compound, theory, Ta-N distance in the transition state (breaking bond) [Å], magnitude of the transition state's imaginary frequency (rigid slab) [cm-1], net Bader charge on the adsorbate in the transition state [e], zero-point correction to the forward barrier [eV]
reaction Ta(N(CH3)2)(NH3)* → Ta(N(CH3)2)* + NH3* on N-terminated ε-TaN(10-11), rev-vdW-DF2, 3.23, 50, 0.81, -0.02